Calculated properties

DFT-r2SCAN gives neutral O at an interstitial site (O<sub>i</sub>) in Y<sub>3</sub>Pt<sub>8</sub>Cu (P1, no. 1) (36-atom supercell) a density of electronic states g(E) within roughly 0.4 eV on either side of the Fermi level of 0.497 states/eV per atom.

DFT (LDA) predicts that a sheet of α-ZrI2 (P21/m) (2 layers) has an orientationally averaged effective hole mass (harmonic average) of 0.824 mₑ.

WC predicts that ZrRhAu (I4mm, no. 107) has a calculated VBM–CBM gap of 0.00 eV.

BEEF-vdW gives a neutral Te-on-Se antisite defect (Te<sub>Se</sub>) in a sheet of ZrSeTe (48-atom supercell) a WF of 5.13 eV.

DFT-PBEsol predicts that TiAuAl (Cmcm, no. 63) has a G<sub>VRH</sub> of 61.55 GPa, a modulus of elasticity (Hill average) of 161.7 GPa, a VRH Poisson's ratio of 0.314, a polycrystalline longitudinal sound velocity of 4.902 km s⁻¹, a polycrystalline shear wave velocity of 2.554 km s⁻¹ and a Debye temperature derived from elastic moduli of 338.0 K.

PET-OMat-S (machine-learned potential) predicts that a neutral Hf vacancy (V<sub>Hf</sub>) (next to 2 B and 4 C) in Hf<sub>4</sub>BC<sub>3</sub> (Pm-3m, no. 221) (pure-element reservoirs, 32-atom supercell) has an E<sub>f</sub> of 8.50 eV.

DFT-HSE06 predicts that a neutral Ba vacancy (V<sub>Ba</sub>) in Ba<sub>3</sub>Cr<sub>2</sub>S<sub>6</sub> (R-3c, no. 167) (44-atom supercell) (remark: not the ground state) has a calculated maximum bandgap in the neighbourhood of the Fermi energy of 1.609 eV, a total magnetic moment per cell of 22 μB and a maximum local spin moment of 3.039 μB.

r2SCAN+SOC predicts that a neutral La vacancy (V<sub>La</sub>) (next to 3 As, 1 Bi and 2 Sb) in La<sub>4</sub>As<sub>2</sub>SbBi (P2/m, no. 10) (32-atom supercell) has a density of electronic states g(E) within roughly 0.4 eV on either side of the Fermi level of 0.209 states/eV per atom.

DFT-r2SCAN predicts that Cu incorporated on the Ni sublattice (Cu<sub>Ni</sub>) (next to 3 Co, 2 Fe and 7 Ni) in FeCo<sub>7</sub>Ni<sub>4</sub> (Cm, no. 8) (on 1 of 12 sublattice sites) has a substitutional energy of 0.38 eV.

DFT-PBEsol gives a neutral Al vacancy (V<sub>Al</sub>) (9-fold site) in Ca<sub>3</sub>Al<sub>4</sub>Sn<sub>2</sub> (P31m, no. 157) (pure-element reservoirs, 54-atom supercell) an E<sub>f</sub> of 0.95 eV.

optB86b-vdW gives AgBrCl (Cm, no. 8) a density of electronic states g(E) within roughly 0.2 eV on either side of the Fermi level of 0.726 states/eV per atom and a Fermi-surface average of v<sub>F</sub> of 3.228 10⁵ m/s.

HISS gives a neutral C vacancy (Vac<sub>C</sub>) (site 1 of 2) in V<sub>4</sub>C<sub>3</sub> (Cmmm, no. 65) (28-atom supercell) a density of electronic states g(E) within roughly 0.4 eV on either side of the Fermi level of 0.418 states/eV per atom.

mBEEF predicts that Ni incorporated on the Au sublattice (Ni<sub>Au</sub>) in Nb<sub>2</sub>Ru<sub>2</sub>Au (P4/mbm, no. 127) (on 1 of 6 sublattice sites) (remark: doubtful: it includes the strain energy of another functional's geometry) has a substitutional energy of 0.91 eV.

HSE06+D3(BJ) predicts that P incorporated on the Se sublattice (P<sub>Se</sub>) in Ta<sub>3</sub>WS<sub>6</sub>Se<sub>2</sub> (Imm2, no. 44) (on 1 of 4 sublattice sites) has a density of electronic states g(E) within roughly 0.4 eV on either side of the Fermi level of 0.327 states/eV per atom.

DFT-PBEsol predicts that Ti<sub>3</sub>Rh<sub>4</sub>Au (R-3m, no. 166) (remark: without LO-TO splitting) has a highest-frequency Γ mode without LO–TO splitting of 293 1/cm.

DFT-HSE06 predicts that a NpS<sub>2</sub>(001) slab (P4/nmm, no. 129) (d<sub>slab</sub> = 22.4 Å) (remark: doubtful: it includes the strain energy of another functional's geometry) has a surface energy of 0.13 J m-2.

DFT-HSE06 gives InAl<sub>3</sub>GaBP<sub>6</sub> (Cm, no. 8) a formation enthalpy of -0.41 eV/atom.

DFT-r2SCAN gives Al incorporated on the Ge sublattice (Al<sub>Ge</sub>) (site 2 of 6) in Ge<sub>3</sub>Si (C2/m, no. 12) (4.17% Al doping) a unit-cell edge length a of 26.07 Å, a b lattice parameter of 3.974 Å, a unit-cell edge length c of 6.853 Å, a mean dopant–neighbour distance over the 4 closest atoms of 2.445 Å and a relative change in mean atomic volume of 0.210 %.

DFT-PBEsol gives a LiO(11-20) slab (P-6m2, no. 187) (d<sub>slab</sub> = 6.2 Å) a surface energy of 0.93 J m-2.

HISS+SOC predicts that a Cs<sub>2</sub>PdH<sub>2</sub>(001) slab (Pnnm, no. 58) (d<sub>slab</sub> = 16.3 Å) has a calculated VBM–CBM gap of 2.41 eV.

r2SCAN+SOC predicts that a neutral Pb-on-Cd antisite defect (Pb<sub>Cd</sub>) (next to 2 Se and 2 Te) in PbCd<sub>3</sub>Se<sub>3</sub>Te (Pmm2, no. 25) (pure-element reservoirs, 32-atom supercell) (remark: doubtful: it includes the strain energy of another functional's geometry) has an E<sub>f</sub> of 1.06 eV.

PBEsol+DMFT gives a MnFe<sub>2</sub>Ni(11-20) slab (R-3m, no. 166) (d<sub>slab</sub> = 3.6 Å) a largest long-lived d-shell local moment in the paramagnetic state of 3.734 μB and a largest instantaneous d-shell moment m<sub>inst</sub> of 3.855 μB.

PBEsol+DMFT predicts that FeCoNi<sub>2</sub>Pt<sub>4</sub> (I4/mmm, no. 139) has a largest long-lived d-shell local moment in the paramagnetic state of 2.942 μB and a largest instantaneous d-shell moment m<sub>inst</sub> of 3.099 μB.

DFT-r2SCAN predicts that a Ba<sub>2</sub>N(10-11) slab (R-3m, no. 166) (d<sub>slab</sub> = 16.8 Å) has a surface energy of 0.29 J m-2.

DFT-PBEsol gives Bi incorporated on the Sb sublattice (Bi<sub>Sb</sub>) in ullmannite-type IrSbSe (on 1 of 8 sublattice sites) a calculated maximum bandgap in the neighbourhood of the Fermi energy of 1.000 eV and a calculated occupied-unoccupied gap of 1.000 eV.

BLYP gives Ba<sub>4</sub>TeI<sub>4</sub> (C2/m, no. 12) a density of electronic states g(E) within roughly 0.2 eV on either side of the Fermi level of 0.484 states/eV per atom.

DFT-r2SCAN gives W3MoCrN5 (P3m1) a density of electronic states g(E) within roughly 0.4 eV on either side of the Fermi level of 0.634 states/eV per atom.

DFT-PBEsol predicts that a Zr<sub>2</sub>IrP(001) slab (P2<sub>1</sub>/m, no. 11) (d<sub>slab</sub> = 21.2 Å) has a density of electronic states g(E) within roughly 0.2 eV on either side of the Fermi level of 0.737 states/eV per atom.

MACE-MPA-0 (machine-learned potential) gives a Mo<sub>3</sub>GeSi<sub>5</sub>(010) slab (Imm2, no. 44) (d<sub>slab</sub> = 9.6 Å) a surface energy of 2.68 J m-2.

optB88-vdW gives a LuCuSi(11-20) slab (P6<sub>3</sub>/mmc, no. 194) (d<sub>slab</sub> = 8.1 Å) (remark: doubtful: it includes the strain energy of another functional's geometry) a surface energy of 1.74 J m-2.

DFT-HSE06 predicts that a ZnTe(100) slab (P4<sub>2</sub>/mnm, no. 136) (d<sub>slab</sub> = 18.5 Å) has a nearest-neighbor distance averaged over all atoms of 2.620 Å, a film thickness (nucleus to nucleus) of 16.28 Å and a smallest interatomic separation of 2.548 Å.

DFT (LDA) gives a neutral Pt vacancy (next to 3 Co, 7 Ni and 2 Pt) in Co2Pt3Ni4 (C2/m) (36-atom cell, from the pure elements) (remark: doubtful: it includes the strain energy of another functional's geometry) an E<sub>f</sub> of 2.70 eV.